Computed values

Within HSE06 on r2SCAN geometries, an In atom (bonded to 5 O; 2.79 Å from the defect) at interstitial H (charge -1; as H on metal; nearest metals In at 1.9 Å, In at 2.1 Å, In at 2.8 Å, In at 2.8 Å and Zn at 2.9 Å) in amorphous InGaZnO4 of low density (4.75 g/cm³) (remark: such values missed their lab check, which had only other elements; a learned potential made the glass; the structure isn't a minimum in HSE06; usually not the lowest form at this charge; the sign means little, as η is near 1) is found to have a ¹¹⁵In nuclear quadrupole coupling constant (C_Q) of -147 MHz.